Computed values

Task: estimate the PET-MAD-S 1.6 (machine-learned potential) result for BaScAuSe$_3$ [P2$_1$/m, monoclinic].
Answer: energy of formation -1.64 eV/atom